Computed values

Q: What does r²SCAN give for cubic PdAu (Pm-3m, no. 221)?
A: The formation energy is -0.1 eV per atom.

Q: What does r²SCAN give for orthorhombic LaCo₅P₂ (Immm, no. 71)?
A: The formation energy is -0.4 eV per atom.

Q: What does r²SCAN give for tetragonal Zn₅Al (P4/mmm, no. 123)?
A: The formation energy is 0.0 eV per atom.

Q: What does r²SCAN+rVV10 give for monoclinic Rb₃PrAc₂S₆ (C2/m, no. 12)?
A: The formation energy is -2.2 eV per atom.

Task: estimate the r²SCAN result for La3Ge4Si2 (C2/m).
Answer: formation energy -0.7 eV per atom

Task: estimate the r²SCAN result for tetragonal La₁₄MgBi (P4/mmm, no. 123).
Answer: formation energy -0.2 eV per atom

Q: What does r²SCAN give for NbNiRu (Amm2)?
A: The formation energy is -0.2 eV per atom.

Task: estimate the r²SCAN+rVV10 result for tetragonal LaBiOTe₂ (P4/nmm, no. 129).
Answer: formation energy -1.7 eV per atom

Task: estimate the r²SCAN result for tetragonal LaAuH (P4/nmm, no. 129).
Answer: formation energy -0.8 eV per atom

Task: estimate the r²SCAN result for monoclinic SrIn₂F₆ (C2/c, no. 15).
Answer: formation energy -3.0 eV per atom

Task: estimate the r²SCAN result for monoclinic SrV₂O₆ (C2/m, no. 12).
Answer: formation energy -2.8 eV per atom

Task: estimate the r²SCAN result for CaCoIrP2 (I-4m2).
Answer: formation energy -0.9 eV per atom

Task: estimate the r²SCAN result for La2YSnC (P4/mmm).
Answer: formation energy -0.6 eV per atom

Task: estimate the r²SCAN result for monoclinic Ag₆Zn₅Sn (P2/m, no. 10).
Answer: formation energy 0.0 eV per atom

Task: estimate the r²SCAN result for tetragonal CrNi₂Zn (P4/mmm, no. 123).
Answer: formation energy -0.1 eV per atom

Task: estimate the r²SCAN+rVV10 result for Rb3MnNp2Te6 (C2/m).
Answer: formation energy -1.2 eV per atom